BaCu$_{2}$In in #166 by r2SCAN => a-axis length 4.518 Å, c-axis lattice parameter 17.06 Å
Ba2LuSbO6 in Fm-3m by r2SCAN => a-axis length 8.364 Å